Calculated properties

At the PBEsol level, intermetallic TaRuCoAl in P4mm shows a D(E) averaged from about 0.2 eV below to about 0.2 eV above EF of 0.564 states/eV per atom, an average band velocity magnitude at EF of 2.939 10⁵ m/s, a G_VRH of 95.51 GPa, a VRH-averaged elastic modulus E of 251.0 GPa, a C11 of 328.3 GPa and a C12 of 188.5 GPa. According to PBEsol, Bi4PO4Cl in C2/m has a compression modulus of 68 GPa.